At the DFT (r2SCAN) level, a neutral vacant Co site (Va_Co) in Co2 Mg3 Sm4 (P2/m, No. 10) (Co-rich) shows a unrelaxed formation energy of 0.59 eV and a change of net moment without 4f moments of 1.8 μB.